According to rev-vdW-DF2, an isolated sheet of trigonal Ge2Sc2Se5 (P-3m1) (1 layer) has an electron affinity χ of 5.09 eV. According to HSE06@PBE, the (11-20) surface of trigonal Zn2SeTe (P3m1) (8.4 Å film) has a calculated smallest valence-to-conduction band gap at the same k-point of 2.735 eV. Experimentally, bulk ZnSe0.5Te0.5 (alloy, F-43m) has a band gap of 2.3 eV. At the DFT (PBEsol) level, the (11-20) surface of trigonal YLuO3 (P3m1) (7.2 Å film) shows a calculated band gap Eg of 2.82 eV. According to MACE-MPA-0 (machine-learned potential), a zinc-for-aluminum substitution in cubic AlCuRu (F-43m) (1 in 8) has a substitutional energy of 0.78 eV. According to DFT (PBE), a neutral C interstitial in ZrSiC2 (R3m) (28-atom cell) has a calculated E_LUMO − E_HOMO of 0.182 eV and a calculated widest gap in the density of states around EF of 0.315 eV. At the rSCAN level, orthorhombic SnBi2GeO7 (Imma) (remark: doubtful: it includes the strain energy of another functional's geometry) shows a mixing energy relative to Bi2Sn2O7 and Bi2Ge2O7 in the Fd-3m structure of -0.538 meV/atom. At the PBE+D3(BJ) level, an arsenic-for-selenium substitution in trigonal vanadium diselenide (P-3m1) (under +1.5% of biaxial strain in the (0001) plane, 1 in 16) shows an a of 3.342 Å, a lattice parameter c of 5.831 Å, an avg. dopant–NN distance (3 neighbors) of 2.496 Å and a volume change per atom of -1.420 %. According to SevenNet-0 (machine-learned potential), the (10-10) surface of NiFe (R-3m) (4.3 Å film) has an E_surf of 2.13 J m-2.